DFT results

* Ba2LaO6Ru (R-3), (0001) plane strained biaxially by -1.5%: evGW0@r²SCAN (remark: not the ground state) calculated band gap 2.1 eV
* CoPdPt$_2$Ni$_4$Ge$_2$Si$_2$ (I4mm, tetragonal): r2SCAN calculated band gap 0.0 eV
* ordered HgS$_{0.75}$Te$_{0.25}$ (R3m, rhombohedral), lattice fixed to that of Cd$_4$S$_3$Te: HISS+SOC calculated band gap 0.0 eV
* AgCu$_2$PS$_4$ (Pmn2$_1$, orthorhombic), +0.8% isotropic strain within the (001) plane: HSE06 calculated band gap 2.4 eV
* V$_3$C (Cmcm, orthorhombic): HSE06 calculated band gap 0.0 eV
* CsLi$_2$P (R-3m, rhombohedral): GW (G0W0@HSE06) calculated band gap 1.9 eV
* Co2NbSi2 (I4/mmm): r²SCAN+SOC calculated band gap 0.0 eV
* YFe$_2$Si$_2$ (I4/mmm, tetragonal): LAK calculated band gap 0.0 eV